Calculated properties

Within r²SCAN, Ca2CuNiGe2 (P-4m2) is found to have an electronic density of states near the Fermi level (within about 0.2 eV) of 0.549 states/eV per atom, a free-carrier plasma energy averaged over all directions of 4.133 eV, a Drude plasma frequency for light polarized in the basal plane of 4.846 eV, a c-axis unscreened plasma energy of 2.065 eV, a direction-averaged ρλ of 14.52 10⁻¹⁶ Ω m² and a ρλ perpendicular to the c-axis of 10.63 10⁻¹⁶ Ω m².
Within r²SCAN, Ca2La4Sn2CN (I4/mmm) is found to have an electronic density of states near the Fermi level (within about 0.2 eV) of 0.314 states/eV per atom.
TiCrRu5Ir (Amm2) was studied in AM05, where its electronic density of states near the Fermi level (within about 0.2 eV) equals 1.020 states/eV per atom.
AlB (R-3m) (keeping the MgB lattice) was studied in vdW-DF-cx, where its electronic density of states near the Fermi level (within about 0.2 eV) equals 0.222 states/eV per atom and its mean magnitude of the group velocity on the Fermi surface equals 12.43 10⁵ m/s.
Within r²SCAN, Au2ZnSnSeTe3 (Cm) is found to have an electronic density of states near the Fermi level (within about 0.2 eV) of 0.110 states/eV per atom.
VPtGe (P21/m) was studied in BEEF-vdW, where its electronic density of states near the Fermi level (within about 0.2 eV) equals 0.566 states/eV per atom.
SrMg4Ge3 (P4/mmm) was studied in HSE, where its electronic density of states near the Fermi level (within about 0.2 eV) equals 0.080 states/eV per atom.
Within HSE, Ta2SiP3 (P-4m2) (keeping the Hf2SiP3 lattice) is found to have an electronic density of states near the Fermi level (within about 0.2 eV) of 0.194 states/eV per atom.
Within HISS, ZnPbBi2 (I-42d) is found to have an electronic density of states near the Fermi level (within about 0.2 eV) of 0.072 states/eV per atom, an isotropic shear modulus μ (Hill approximation) of 18.45 GPa, a Hill Young's modulus E_H of 47.90 GPa, a C11 of 54.50 GPa, a C12 of 31.79 GPa and a C13 of 31.38 GPa.
AgIn2Sn (P4mm) was studied in GGA-PBEsol, where its electronic density of states near the Fermi level (within about 0.2 eV) equals 0.391 states/eV per atom, its isotropic shear modulus μ (Hill approximation) equals 11.28 GPa, its Hill Young's modulus E_H equals 31.68 GPa, its C11 equals 68.89 GPa, its C12 equals 52.23 GPa and its C13 equals 46.74 GPa.
Within r2SCAN+rVV10, PdNi5 (Cmmm) is found to have an electronic density of states near the Fermi level (within about 0.2 eV) of 1.240 states/eV per atom, a near-E_F spin polarization of -76.72 % and a maximum local spin moment of 0.838 Bohr magnetons.
Within r²SCAN, Hf3NbBi2P2 (P3m1) (on the lattice of Hf3ZrBi2P2) is found to have an electronic density of states near the Fermi level (within about 0.2 eV) of 0.353 states/eV per atom.
Nb3MoC2N2 (Pmm2) was studied in HSE12+SOC, where its electronic density of states near the Fermi level (within about 0.2 eV) equals 0.312 states/eV per atom.
Within r2SCAN+SOC, La2Ag2SiZn (P3m1) (on the lattice of La2Ag2SiSn) is found to have an electronic density of states near the Fermi level (within about 0.2 eV) of 0.910 states/eV per atom.
Within GAM, ZrSnS2Se2 (Cm) is found to have an electronic density of states near the Fermi level (within about 0.2 eV) of 0.123 states/eV per atom.
Within HSE12s, In5PBi2Sb2 (R3m) (keeping the Ga5PBi2Sb2 lattice) is found to have an electronic density of states near the Fermi level (within about 0.2 eV) of 0.027 states/eV per atom.
TiHfCN (Pmm2) (keeping the TiNbCN lattice) was studied in r2SCAN+SOC, where its electronic density of states near the Fermi level (within about 0.2 eV) equals 0.563 states/eV per atom and its mean magnitude of the group velocity on the Fermi surface equals 2.910 10⁵ m/s.
Nb2CuC MAX phase was studied in MS-B86bl, where its electronic density of states near the Fermi level (within about 0.2 eV) equals 0.687 states/eV per atom.
Within mBEEF, MgLa2Al (P4/mmm) is found to have an electronic density of states near the Fermi level (within about 0.2 eV) of 0.776 states/eV per atom and a mean magnitude of the group velocity on the Fermi surface of 2.639 10⁵ m/s.
Within GGA-PBEsol, Hf2GaN (R3m) (at 7.5 GPa) is found to have an electronic density of states near the Fermi level (within about 0.2 eV) of 0.331 states/eV per atom, a mean magnitude of the group velocity on the Fermi surface of 5.240 10⁵ m/s, a free-carrier plasma energy averaged over all directions of 4.308 eV, a Drude plasma frequency for light polarized in the basal plane of 4.701 eV, a c-axis unscreened plasma energy of 3.388 eV and a direction-averaged ρλ of 15.50 10⁻¹⁶ Ω m².
Within DFT-LDA, Hf2Al (I4/mcm) (keeping the Hf2Si lattice) is found to have an electronic density of states near the Fermi level (within about 0.2 eV) of 1.003 states/eV per atom.
Within WC, CuAu2Zn (P4/mmm) (remark: doubtful: it relaxed to a cell whose proportions differ from the given one's by over 8%) is found to have an electronic density of states near the Fermi level (within about 0.2 eV) of 0.272 states/eV per atom and a mean magnitude of the group velocity on the Fermi surface of 10.61 10⁵ m/s.
Within DFT-LDA, BAl3Sb4 (R3m) (at 1.5 GPa) is found to have an electronic density of states near the Fermi level (within about 0.2 eV) of 0.033 states/eV per atom.
Within SOGGA11, SrInZn2Ga (Imm2) is found to have an electronic density of states near the Fermi level (within about 0.2 eV) of 0.367 states/eV per atom.